Simulation summary

Ca3Ni2Zn2Sb4 (P-3m1), Zn-site Hg (HgZn), 1-in-6 replacement / DFT (PBEsol) / DOS near E_F (about ±0.4 eV): 0.537 states/eV per atom
Ba2ScSnO6 (Fm-3m), Sn-site In (InSn), 1-in-4 replacement / r2SCAN meta-GGA / lattice parameter along the a axis: 8.338 Å / mean distance between the dopant and its 6 nearest neighbours: 2.122 Å / ΔV/V (per-atom volumes): 0.763 %
ordered TiPdAuIn0.5Al0.5 (P-4m2) / rev-vdW-DF2 / DOS near E_F (about ±0.4 eV): 0.617 states/eV per atom
Y2PdGa7 (P-4m2) / r2SCAN+rVV10+SOC / DOS near E_F (about ±0.4 eV): 0.278 states/eV per atom
Ti3Si5C8 (Cm), Si-site P (PSi) (site 5 of 5), 1-in-10 replacement / WC (remark: doubtful: it includes the strain energy of another functional's geometry) / substitution energy E_sub: 0.74 eV
WMn2Ga (P4/mmm) / HSE06 hybrid DFT / DOS near E_F (about ±0.2 eV): 0.363 states/eV per atom / spin polarization near the Fermi level: 32.87 % / maximum atom-resolved spin moment: 3.389 Bohr magnetons
W8Mo (I4/mmm), neutral W vacancy (VW) (next to 2 Mo and 6 W), 27-site supercell, μ_W at the W-rich limit / PET-OMAD-S (machine-learned potential) / defect formation enthalpy ΔH_f: 3.47 eV
tricalcium dinitride(11-20) surface (P-3m1), d_slab = 9.6 Å / r2SCAN meta-GGA / EA: 1.97 eV